DFT results

## (100)-oriented Pd₇Cu₅ surface [#12], 3.6 Å thin film
vdW-DF-cx results
remark: doubtful
near-Fermi-level density of states (DOS, window half-width ≈ 0.2 eV): 1.225 states/eV per atom